Computed values

## AgCs2F4 (Cmce)
vdW-DF2 results
spin moment of silver: 0.52 μB